At the r²SCAN level, Lu<sub>2</sub>O<sub>2</sub>S [P-3m1, trigonal] shows a density of 8.95 g/cm³, an energy above competing phases of -96 meV/atom and a cohesive energy of 6.92 eV/atom. Measurements on Lu2O2S (P-3m1) find a density of 8.9 g/cm³.
According to HSE06+D3, Ca<sub>2</sub>Hg<sub>5</sub>Cd<sub>5</sub>O<sub>10</sub>(OH)<sub>2</sub>Cl<sub>2</sub> [P2<sub>1</sub>/m, monoclinic] has a calculated band gap of 2.85 eV.
According to r²SCAN, the (001) facet of Mn<sub>3</sub>Rh<sub>4</sub>Pd<sub>2</sub>Ga<sub>2</sub>Ge [P2<sub>1</sub>/m, monoclinic] has a work function of 4.62 eV.
At the r²SCAN level, CoFeV6N8 [P3m1] shows a density of 6.56 g/cm³, an energy above competing phases of 57 meV/atom, a cohesive energy of 5.72 eV/atom and a states at Fermi level of 0.23 per eV per atom.
According to r²SCAN, Cu<sub>3</sub>O<sub>4</sub> [C2/m, monoclinic] has a formation energy of -0.62 eV/atom.
At the r²SCAN level, the (101) surface of La2NSe [P4/nmm] shows a surface energy of 0.57 J/m2.
At the r²SCAN level, MnNi<sub>5</sub> [Cmmm, orthorhombic] shows a density of 8.80 g/cm³, an energy above competing phases of 7 meV/atom, a cohesive energy of 4.54 eV/atom and a states at Fermi level of 0.63 per eV per atom.
According to r2SCAN, against HSE06's band edges, an O monovacancy in Ca<sub>3</sub>(PO<sub>4</sub>)<sub>2</sub> [P-1, triclinic] has a defect's donor level, below the conduction-band bottom of 3.87 eV and a defect's deepest level, from the nearer band edge of 3.16 eV.